Calculated properties

## MgZrRh2 in P63/mmc, (20-21) surface
r²SCAN results
surface energy per unit area: 1.7 J/m2

## MgThN2 in Imma
DD-RSH-CAM with spin-orbit coupling results
offset of the lowest direct gap above the band gap calculated with DD-RSH-CAM: 0.08 eV

## KNa3Ba4B24Se4 in C2, monoclinic
r²SCAN results
net magnetization: 0.0 μ_B/atom

## Sc7Pd40AlSn8 in I4/mmm, tetragonal
r²SCAN results
B_0: 147 GPa

## Rh2ZnTe in R-3m, rhombohedral
r²SCAN results
net magnetization: 0.0 μ_B/atom

## BaAc2ThGeS3 in P4/mmm
r²SCAN results
surface energy of the most stable facet and termination: 0.37 J/m2
electron work function for the energetically most favorable surface orientation and termination: 1.33 eV

## Ba3Ti2O6(O2) in C2/m, monoclinic
r2SCAN+U+rVV10 results
ρ: 5.63 g/cm3

## ZnInGaP4H4 in P-42_1m, tetragonal
a search for surface states (r2SCAN) results
computed band gap narrowing due to unoccupied surface states: 0.00 eV
computed in-gap extent of occupied surface states above the bulk VBM: 0.00 eV
computed combined extension of occupied and unoccupied surface states into the gap: 0.00 eV

## Zr32N43 in C2/m, monoclinic
r²SCAN results
remark: the magnetic order is undecided
maximum local magnetic moment: 0.19 μ_B
volume magnetization μ_0M: 0.01 T
spin polarization ratio at the Fermi energy (absolute value): 40 %
energy advantage of parallel spin alignment over the best alternative arrangement: 0.0 meV per magnetic atom

## (001) ScTi5N4 surface in Fddd, orthorhombic
GGA-PBEsol results
surface energy per unit area: 1.9 J/m2

## (021) Pd5Pb3 surface in Pmma, orthorhombic
r²SCAN results
surface energy per unit area: 0.8 J/m2

## Sb4SiTe7 in P-3m1
r2SCAN+D4 results
surface tellurium vacancy formation energy: 0.52 eV

## Mg2Be4GaAl3N8 in P-3m1, trigonal
r²SCAN results
heat of formation: -1.2 eV per atom

## Mg3Si2Te6 in P-31c
r2SCAN+rVV10 results
cell volume per atom: 29 A^3/atom

## K3Fe6Co18GeP14 in Cmm2, orthorhombic
r²SCAN results
net magnetization: 0.0 μ_B/atom

## (100) Cd6GeTe8 surface in Imm2, orthorhombic
r2SCAN+rVV10 results
surface energy per unit area: 0.2 J/m2

## Nb7V8AsO32 in P1, triclinic
r2SCAN+U results
remark: the magnetic order is undecided
net magnetization: 0.2 μ_B/atom

## VP2O6 in C2/c
HSE results
computed band-gap energy: 4.1 eV

## MnNi12Ga2Sb in I4/mmm, tetragonal
r²SCAN results
cell volume per atom: 11 A^3/atom

## Y11W12SbO48 in Cm, monoclinic
r2SCAN+U results
cell volume per atom: 13 A^3/atom

## La2CdO2Se2 in P4_2/nmc, tetragonal
r²SCAN results
ρ: 6.18 g/cm3
decomposition energy ΔE_d (compound minus competing phases): -13 meV/atom
E_coh: 5.47 eV per atom
experiment: density = 6.256 g/cm³ (tetragonal, calculated from lattice parameters)

## ThNi2 in Cmmm, no spin
r²SCAN results
heat of formation: -0.4 eV per atom

## TaNi2Pt in I4/mmm, tetragonal
r²SCAN results
net magnetization: 0.0 μ_B/atom

## thortveitite-type In2Ge2O7 in C2/m
r²SCAN results
computed band-gap energy: 2.8 eV
experiment: band gap = 4.43 eV